Relaxed structures from a DFT study of SiH2(NHtBu)2 adsorbed on chlorinated rutile TiO2(110), with 2.6 terminal Cl and 2.6 bridging Cl per nm²

They can include metastable forms and reference structures, such as a clean host or a free molecule. Learned potentials proposed many of the starting structures, and made any amorphous part.

A slab (Cl12H24O150Ti72), relaxed in r2SCAN+rVV10 with the first 108 atoms held:
258
Lattice="17.7045 0 0 0 12.9648 0 0 0 28" pbc="T T F"
H 0.857 6.479 5
H 3.808 6.479 5
H 6.759 6.479 5
H 9.71 6.479 5
H 12.66 6.479 5
H 15.611 6.479 5
H 0.857 12.962 5
H 3.808 12.962 5
H 6.759 12.962 5
H 9.71 12.962 5
H 12.66 12.962 5
H 15.611 12.962 5
H 2.945 4.038 5.433
H 5.896 4.038 5.433
H 8.846 4.038 5.433
H 11.797 4.038 5.433
H 14.748 4.038 5.433
H 17.698 4.038 5.433
O 2.939 6.291 5.391
O 5.889 6.291 5.391
O 8.84 6.291 5.391
O 11.791 6.291 5.391
O 14.742 6.291 5.391
O 17.692 6.291 5.391
H 2.945 10.521 5.433
H 5.896 10.521 5.433
H 8.846 10.521 5.433
H 11.797 10.521 5.433
H 14.748 10.521 5.433
H 17.699 10.521 5.433
O 2.938 12.774 5.391
O 5.889 12.773 5.391
O 8.84 12.773 5.391
O 11.791 12.773 5.391
O 14.742 12.773 5.391
O 17.692 12.774 5.391
O 0 3.241 6.001
O 2.951 3.241 6.001
O 5.902 3.241 6.001
O 8.852 3.241 6.001
O 11.803 3.241 6.001
O 14.754 3.241 6.001
O 0 9.724 6.001
O 2.951 9.724 6.001
O 5.901 9.724 6.001
O 8.852 9.724 6.001
O 11.803 9.724 6.001
O 14.754 9.724 6.001
Ti 0 0 7.27
Ti 2.951 0 7.27
Ti 5.902 0 7.27
Ti 8.852 0 7.27
Ti 11.803 0 7.27
Ti 14.754 0 7.27
O 1.475 1.269 7.27
O 4.426 1.269 7.27
O 7.377 1.269 7.27
O 10.328 1.269 7.27
O 13.278 1.269 7.27
O 16.229 1.269 7.27
Ti 1.475 3.241 7.27
Ti 4.426 3.241 7.27
Ti 7.377 3.241 7.27
Ti 10.328 3.241 7.27
Ti 13.278 3.241 7.27
Ti 16.229 3.241 7.27
O 1.475 5.214 7.27
O 4.426 5.214 7.27
O 7.377 5.214 7.27
O 10.328 5.214 7.27
O 13.278 5.214 7.27
O 16.229 5.214 7.27
Ti 0 6.482 7.27
Ti 2.951 6.482 7.27
Ti 5.902 6.482 7.27
Ti 8.852 6.482 7.27
Ti 11.803 6.482 7.27
Ti 14.754 6.482 7.27
O 1.475 7.751 7.27
O 4.426 7.751 7.27
O 7.377 7.751 7.27
O 10.328 7.751 7.27
O 13.278 7.751 7.27
O 16.229 7.751 7.27
Ti 1.475 9.724 7.27
Ti 4.426 9.724 7.27
Ti 7.377 9.724 7.27
Ti 10.328 9.724 7.27
Ti 13.278 9.724 7.27
Ti 16.229 9.724 7.27
O 1.475 11.696 7.27
O 4.426 11.696 7.27
O 7.377 11.696 7.27
O 10.328 11.696 7.27
O 13.278 11.696 7.27
O 16.229 11.696 7.27
O 0 3.241 8.538
O 2.951 3.241 8.538
O 5.902 3.241 8.538
O 8.852 3.241 8.538
O 11.803 3.241 8.538
O 14.754 3.241 8.538
O 0 9.724 8.538
O 2.951 9.724 8.538
O 5.901 9.724 8.538
O 8.852 9.724 8.538
O 11.803 9.724 8.538
O 14.754 9.724 8.538
O 0.009 6.459 9.278
O 2.966 6.465 9.284
O 5.9 6.467 9.272
O 8.881 6.464 9.267
O 11.831 6.46 9.303
O 14.736 6.456 9.296
O 0.013 12.948 9.279
O 2.99 12.945 9.297
O 5.896 12.941 9.303
O 8.846 12.941 9.269
O 11.824 12.946 9.274
O 14.761 12.95 9.284
Ti 7.386 6.454 10.354
Ti 16.166 6.47 10.443
Ti 1.562 12.948 10.446
Ti 10.341 12.948 10.357
O 1.473 1.964 10.534
O 4.435 1.964 10.549
O 7.388 1.96 10.537
O 10.337 1.954 10.525
O 13.288 1.961 10.541
O 16.236 1.962 10.536
Ti 11.803 3.221 10.534
O 1.468 4.49 10.542
O 4.439 4.496 10.532
O 7.387 4.499 10.53
O 10.338 4.488 10.548
O 16.234 4.485 10.548
Ti 1.504 6.474 10.491
Ti 10.447 6.462 10.498
O 1.486 8.441 10.529
O 4.443 8.444 10.544
O 7.383 8.44 10.529
O 10.319 8.444 10.54
O 13.283 8.446 10.544
O 16.238 8.442 10.524
Ti 2.953 9.717 10.535
O 1.487 10.973 10.537
O 10.321 10.978 10.537
O 13.28 10.978 10.534
O 16.239 10.978 10.537
Ti 16.224 12.94 10.49
Ti 7.279 12.952 10.499
Ti 0.015 3.229 10.552
Ti 2.966 3.222 10.599
Ti 5.909 3.226 10.557
Ti 14.758 3.226 10.575
O 13.291 4.48 10.58
Ti 4.344 6.458 10.595
Ti 0.002 9.711 10.648
Ti 5.907 9.701 10.568
Ti 8.867 9.707 10.554
Ti 11.818 9.711 10.597
Ti 14.758 9.697 10.558
O 4.442 10.965 10.575
O 7.385 10.968 10.553
Ti 13.384 12.941 10.597
Ti 8.856 3.225 10.659
Ti 13.306 6.465 10.733
Ti 4.422 12.952 10.735
O 0.014 6.46 11.777
O 2.953 6.464 11.808
O 5.927 6.471 11.794
O 8.831 6.471 11.777
O 11.79 6.465 11.847
O 14.796 6.471 11.836
O 2.931 12.946 11.838
O 8.889 12.943 11.784
O 0.004 12.962 11.779
O 5.935 12.952 11.849
O 11.798 12.956 11.795
O 14.768 12.951 11.813
O 2.975 3.237 12.504
O 5.914 3.244 12.503
O 11.789 3.204 12.516
O 0.007 9.707 12.538
O 2.941 9.706 12.508
O 11.811 9.717 12.504
O 14.754 9.711 12.494
O 8.858 3.225 12.553
O 14.779 3.211 12.586
O 17.698 3.22 12.567
O 5.938 9.7 12.582
O 8.844 9.704 12.576
Ti 0.018 6.466 13.549
Ti 8.861 6.468 13.545
Ti 5.897 6.501 13.579
Ti 11.826 12.948 13.581
Ti 0 12.952 13.551
Ti 8.862 12.951 13.551
Ti 16.255 3.228 13.691
Ti 7.401 9.723 13.697
O 1.452 1.247 13.82
O 7.437 1.243 13.809
Ti 7.255 3.248 13.822
Ti 10.389 3.223 13.837
O 10.276 5.203 13.82
O 16.28 5.194 13.843
O 1.456 7.719 13.85
O 4.446 7.728 13.84
O 10.299 7.724 13.825
O 16.289 7.725 13.796
Ti 1.532 9.706 13.823
Ti 16.108 9.71 13.802
O 1.424 11.691 13.818
O 16.256 11.7 13.83
O 4.431 1.219 13.868
O 10.331 1.22 13.894
O 13.263 1.234 13.887
O 16.248 1.245 13.882
Ti 1.651 3.231 13.863
Ti 13.16 3.252 13.892
O 1.48 5.216 13.851
O 4.471 5.243 13.892
O 7.376 5.238 13.887
O 13.295 5.209 13.866
O 7.383 7.72 13.89
O 13.28 7.697 13.863
Ti 10.502 9.711 13.879
Ti 4.303 9.75 13.883
O 4.452 11.692 13.877
O 7.426 11.677 13.859
O 10.352 11.708 13.889
O 13.258 11.711 13.865
Ti 5.929 0.014 14.049
Ti 4.46 3.223 13.965
Ti 11.789 6.47 14.045
Ti 14.787 6.479 14.026
Ti 13.31 9.688 13.958
Ti 2.928 12.958 14.035
Ti 2.963 6.468 14.082
Ti 14.763 12.943 14.082
O 2.988 3.227 15.035
O 5.92 3.207 15.025
O 11.773 3.248 15.011
O 2.919 9.719 15
O 11.841 9.69 15.042
O 14.773 9.703 15.009
Cl 0.064 3.224 15.646
Cl 14.711 3.229 15.648
Cl 8.848 3.221 15.677
Cl 5.847 9.644 15.658
Cl 8.91 9.702 15.657
Cl 17.697 9.708 15.661
Cl 11.617 6.44 16.247
Cl 14.972 6.579 16.229
Cl 2.759 12.927 16.238
Cl 6.115 0.082 16.252
Cl 2.938 6.507 16.288
Cl 14.795 12.828 16.288

The free adsorbate (C8H22N2Si), relaxed in r2SCAN+rVV10:
33
C8H22N2Si
Si -0.525 -0.001 -1.716
H 0.334 -0.379 -2.87
H -1.882 0.377 -2.192
C -0.387 -3.672 -0.332
C -0.042 -2.238 0.076
C 1.425 -1.958 -0.241
C -0.286 -2.062 1.579
N -0.892 -1.306 -0.671
H 0.216 -4.396 0.222
H -1.44 -3.885 -0.128
H -0.212 -3.814 -1.399
H 1.698 -0.939 0.039
H 2.063 -2.649 0.311
H 1.625 -2.089 -1.306
H 0.31 -2.766 2.163
H -1.339 -2.231 1.816
H -0.029 -1.048 1.889
H -1.875 -1.508 -0.555
C 1.117 2.059 1.149
C 0.077 2.238 0.039
C 0.139 3.673 -0.492
C -1.318 1.961 0.593
N 0.363 1.306 -1.057
H 1.073 1.045 1.551
H 2.124 2.225 0.759
H 0.95 2.764 1.967
H 1.127 3.883 -0.91
H -0.6 3.817 -1.281
H -0.051 4.396 0.304
H -1.391 0.942 0.976
H -2.078 2.095 -0.18
H -1.538 2.653 1.408
H 1.243 1.508 -1.509
